NpCm$_{2}$O$_{5}$ [R$\bar{3}$m] was studied in r2SCAN, where its bulk modulus equals 156 GPa.